## a shorted capacitor of wurtzite Al0.75Sc0.25N (0001) between Si-ended NiSi2(111) electrodes, 8 cation planes thick, ordered alloy with zigzag chains of the rarer cation, fluorite-type NiSi2 strained to fit the film, abrupt single-domain model, at the interface that the polarization points toward
r2SCAN+rVV10 results
remark: not checked against measurements
number of contacts from film Al to electrode Si, normalized by interface area: 8.4 per nm²
closest Al(film)···Si(electrode) contact: 2.59 Å
average length of interfacial contacts between Al atoms of the film and Si atoms of the electrode: 2.61 Å
number of contacts from film Sc to electrode Ni, normalized by interface area: 2.8 per nm²
closest Sc(film)···Ni(electrode) contact: 2.88 Å
average length of interfacial contacts between Sc atoms of the film and Ni atoms of the electrode: 2.88 Å

## In-Ga-Zn oxide (amorphous, 3:1:2 metal atomic ratio), In atom (bonded to 5 O; 2.85 Å from the defect) at interstitial H (charge +1; as a hydroxyl; nearest metals Zn at 2.3 Å, Zn at 2.3 Å, Zn at 2.5 Å, In at 2.6 Å and In at 2.7 Å)
r²SCAN results
remark: such values missed their lab check, which had only other elements; a learned potential made the glass
quadrupole coupling constant C_Q of ¹¹⁵In: -152 MHz
asymmetry parameter of the nuclear quadrupole interaction: 0.72

## vacant O site in amorphous In–Ga oxide (In:Ga = 1:1), 180-atom model no. 5
r2SCAN + transition-state theory results
remark: a learned potential made the glass; not checked against measurements
log10 of the defect diffusion coefficient in cm²/s at 100 °C, with the Fermi level at the CBM and trapping at charge 0: -16.4
log10 of the defect diffusion coefficient in cm²/s at 200 °C, with the Fermi level at the CBM and trapping at charge 0: -13.4
log10 of the defect diffusion coefficient in cm²/s at 300 °C, with the Fermi level at the CBM and trapping at charge 0: -11.4
log10 of the defect diffusion coefficient in cm²/s at 400 °C, with the Fermi level at the CBM and trapping at charge 0: -10.1

## HfCl4 on GaN(10-10) with every surface Ga bonded to one F and every surface N bonded to one H, coverage 1.01 × 10¹⁴ cm⁻², molecular state
r2SCAN+rVV10 results
remark: at best metastable, as a reacted form is lower in r2SCAN+rVV10
shortest bond from adsorbate Hf to surface F: 2.26 Å
min. d(H···Cl), H-bond with surface N-H as the donor: 2.40 Å
largest Hf-Cl bond length change upon adsorption: 0.138 Å

## amorphous InGaZnO4 of low density (5.24 g/cm³), O vacancy holding one H (charge 0; as H on metal; the missing O was bonded to 2 In and 2 Zn; nearest metals In at 1.8 Å, In at 2.2 Å, Zn at 2.3 Å, Zn at 2.5 Å and Ga at 4.0 Å)
LAK on r2SCAN geometries results
remark: not checked against measurements; a learned potential made the glass; this form is never the stable one in HSE06
overall ESR hyperfine broadening from In, Ga and H nuclei (standard deviation σ): 430.6 mT
rms width of the whole ESR spectrum from In, Ga and H hyperfine coupling with the dominant nucleus omitted: 90.5 mT
spin participation ratio (as a fraction of a cell of about 170 atoms): 0.045

## diamond cubic silicon in Fd-3m, No. 227, Os in an interstitial position, charge +1, spin 1/2, about D2d symmetry, nucleus: Os with 10 Si at 2.45 to 2.75 Å, part of the defect and with the most spin
HSE06 results
remark: sensitive to the k-mesh
Voronoi spin population of the atom: 0.457 electrons
s-orbital spin population in the atom's PAW sphere: 0.027 electrons
p contribution to the site's PAW-sphere spin magnetisation: 0.003 electrons
Nd↑ − Nd↓ in the atom's PAW sphere: 0.436 electrons
atomic f spin population ρf (PAW sphere): -0.001 electrons

## 4H-silicon carbide in P63mc, No. 186, F-N pair (F_C–N_C), 4H polytype, charge +1, spin 1/2, on the hexagonal site of C and the quasi-cubic site of C, about C1 symmetry, nucleus: Si with 3 C at 1.87 to 1.99 Å, 3.11 Å from the atom with the most spin
r2SCAN on HSE06 geometries results
remark: this charge is never the stable one
Voronoi spin population of the atom: 0.057 electrons

## gas-phase ligand exchange Ir(acac)(CO)2 + AlH3 → IrH(CO)2 + AlH2(acac), acac: acetylacetonate
transition-state theory with Eckart tunneling on r2SCAN-D4//ωB97X-D3(BJ) results
remark: not checked against measurements; in ωB97M-V at 300 °C it's limited by collisions, so only an upper bound; part of the path wasn't followed, so the barrier may be higher; overstated, as the saddle lies below the reactants
log10 k_HPL at 100 °C (k in cm³/molecule/s): -9.4
log10 k_HPL at 200 °C (k in cm³/molecule/s): -9.3
log10 k_HPL at 300 °C (k in cm³/molecule/s): -9.4
log10 k_HPL at 400 °C (k in cm³/molecule/s): -9.7

## polar orthorhombic (Pca21) Hf0.5Zr0.5O2 with Ce on 6.25% of the cation sites, (001) film at -2% biaxial strain, one quasi-random Hf15Zr15Ce2O64 cell, uniform polarization reversal through the tetragonal structure
r2SCAN+rVV10 results
remark: this method missed its lab check; real films switch at far lower fields
Ec,int from the path's maximum slope, forward direction: 12.9 MV/cm
intrinsic coercive field from max. dE/dP along the path, backward switching: 12.4 MV/cm

## adsorbed tantalum atom on the Al-terminated (101) facet of Al3Ta in the D0_22 phase, without reconstruction, thermodynamically most stable termination
PBEsol + transition-state theory with r2SCAN vibrations results
remark: the same calculation in r2SCAN missed its lab check on pure metals' adatoms; its lowest form is Ta on Al's site plus Al adatom; a lower path may exist; this ideal face wouldn't be stable in equilibrium
lg D_defect (D in cm²/s, 300 °C, along [010]): -16.1
log10 of the surface-layer thickness–diffusivity product for mass transport (δD, cm^3 s^-1), 100 °C, along [010], at exact stoichiometry: -34.8
log10 of the surface-layer thickness–diffusivity product for mass transport (δD, cm^3 s^-1), 300 °C, along [010], at exact stoichiometry: -26.4
log10 of the surface-layer thickness–diffusivity product for mass transport (δD, cm^3 s^-1), 400 °C, along [010], at exact stoichiometry: -24.1

## clean ruthenium (0001) surface, RuO4 adsorbed on a full inhibitor layer of aniline (bound by aniline → C6H6N* + ½ H2; 1.9 per nm²), less one molecule per cell,, lateral cell area: 1.57 nm²
transition-state theory on rev-vdW-DF2//r2SCAN+rVV10 results
remark: not checked against measurements; with estimated vibrations
Arrhenius activation energy Ea,des for desorption of the intact molecule, T = 250 °C: 4.10 eV
log10[k_des,mol (s⁻¹)] at 150 °C: -31.1
log10[k_des,mol (s⁻¹)] at 250 °C: -21.7
log10[k_des,mol (s⁻¹)] at 350 °C: -15.4

## SiMe4 adsorbed on bare β-Ga2O3(010), coverage 0.73 × 10¹⁴ cm⁻², molecular state
HSE06-D3//r2SCAN+rVV10 results
remark: not checked against measurements; the surface is metastable, as it has a lower form
adsorption energy, defined as E(adsorbate/surface) − E(surface) − E(free adsorbate): -0.92 eV